Calculated properties

Q: What does PBEsol give for the (010) surface of CoCuSi2 (Pmc21) (11.3 Å film)?
A: The density of states N(E) averaged over approximately EF ± 0.2 eV is 0.502 states/eV per atom.

Task: estimate the rev-vdW-DF2 result for TaMoSe4 (Cm).
Answer: density of states N(E) averaged over approximately EF ± 0.2 eV 0.590 states/eV per atom

Q: What does PBEsol give for the (11-20) surface of CuAlTe2 (copper aluminum telluride) (R-3m, rhombohedral) (6.0 Å thin film)?
A: The density of states N(E) averaged over approximately EF ± 0.2 eV is 0.409 states/eV per atom.

Q: What does r2SCAN give for AgCuIn6 (C2/m)?
A: The density of states N(E) averaged over approximately EF ± 0.2 eV is 0.347 states/eV per atom.

Task: estimate the PBEsol result for B31 NiSi.
Answer: density of states N(E) averaged over approximately EF ± 0.2 eV 0.257 states/eV per atom

Task: estimate the LDA result for In (I4/mmm, tetragonal).
Answer: density of states N(E) averaged over approximately EF ± 0.2 eV 0.435 states/eV per atom and average electron speed at the Fermi level 15.11 10⁵ m/s

Task: estimate the PBEsol result for the (10-10) surface of intermetallic HfRe2 (P6_3/mmc, hexagonal) (9.0 Å thin film).
Answer: density of states N(E) averaged over approximately EF ± 0.2 eV 0.966 states/eV per atom

Task: estimate the LDA result for a (110) film of VB (vanadium boride) (slab thickness of about 8 Å).
Answer: density of states N(E) averaged over approximately EF ± 0.2 eV 0.771 states/eV per atom

Task: estimate the PBE result for the (100) surface of LaMnSi (lanthanum manganese silicide) (P4/nmm, tetragonal) (8.0 Å thin film).
Answer: density of states N(E) averaged over approximately EF ± 0.2 eV 1.051 states/eV per atom, degree of spin polarisation around EF -15.78 % and largest local spin magnetic moment μ_spin 2.138 μB

Task: estimate the LDA (VWN) result for a sheet of 3R-TaS2 (R3m) (3 layers).
Answer: density of states N(E) averaged over approximately EF ± 0.2 eV 0.741 states/eV per atom

Q: What does LDA give for intermetallic TaRu2Al (P4/mmm, tetragonal)?
A: The density of states N(E) averaged over approximately EF ± 0.2 eV is 0.250 states/eV per atom and the average electron speed at the Fermi level is 4.477 10⁵ m/s.

Task: estimate the PW91 result for a (0001) film of Ag (≈14 Å thick, Ag → Ni substitution at the outermost Ag sites).
Answer: density of states N(E) averaged over approximately EF ± 0.2 eV 1.182 states/eV per atom and degree of spin polarisation around EF -71.52 %

Task: estimate the revPBE result for the (110) surface of YPtZn (I4mm) (7.5 Å film).
Answer: density of states N(E) averaged over approximately EF ± 0.2 eV 0.530 states/eV per atom

Q: What does BLYP give for a (010) film of Pt2LaGeSi (~11 Å thick ({100} of the parent tetragonal lattice), outermost La replaced by Lu)?
A: The density of states N(E) averaged over approximately EF ± 0.2 eV is 0.496 states/eV per atom.

Task: estimate the PBE result for the (001) surface of Ta2NbGe6 (tantalum niobium germanide) (C222, orthorhombic) (6.8 Å thin film).
Answer: density of states N(E) averaged over approximately EF ± 0.2 eV 0.948 states/eV per atom

Task: estimate the MS2 result for NbSSe (R3m).
Answer: density of states N(E) averaged over approximately EF ± 0.2 eV 0.865 states/eV per atom and average electron speed at the Fermi level 2.338 10⁵ m/s

Q: What does PBE give for L10 TiGa (P4/mmm)?
A: The density of states N(E) averaged over approximately EF ± 0.2 eV is 0.696 states/eV per atom and the average electron speed at the Fermi level is 4.235 10⁵ m/s.

Q: What does PBE give for the (101) surface of beta-Hg (12.5 Å thin film)?
A: The density of states N(E) averaged over approximately EF ± 0.2 eV is 0.246 states/eV per atom.

Q: What does r2SCAN give for the (11-20) surface of Ta2Nb2C3 (tantalum niobium carbide) (R3m, rhombohedral) (7.8 Å thin film)?
A: The density of states N(E) averaged over approximately EF ± 0.2 eV is 0.580 states/eV per atom.

Q: What does PBEsol give for the (11-20) surface of Ti2CN (R-3m, rhombohedral) (9.0 Å thin film)?
A: The density of states N(E) averaged over approximately EF ± 0.2 eV is 0.434 states/eV per atom.

Task: estimate the PBE result for intermetallic AgCuAl2 (Imm2, orthorhombic).
Answer: density of states N(E) averaged over approximately EF ± 0.2 eV 0.256 states/eV per atom, average electron speed at the Fermi level 9.034 10⁵ m/s, Hill shear modulus 35.11 GPa, Hill-averaged Young's modulus 94.33 GPa, Voigt-Reuss-Hill Poisson ratio ν_VRH 0.343 and polycrystalline longitudinal elastic wave velocity vl 4.912 km/s

Q: What does PBEsol give for the (111) surface of cubic TiH2 (17.9 Å thin film)?
A: The density of states N(E) averaged over approximately EF ± 0.2 eV is 0.671 states/eV per atom.

Task: estimate the r2SCAN result for a sheet of black As (3-layer-thick film).
Answer: density of states N(E) averaged over approximately EF ± 0.2 eV 0.042 states/eV per atom

Task: estimate the PBEsol result for the (100) surface of Ti3CN2 (C2/m, monoclinic) (9.0 Å thin film).
Answer: density of states N(E) averaged over approximately EF ± 0.2 eV 0.405 states/eV per atom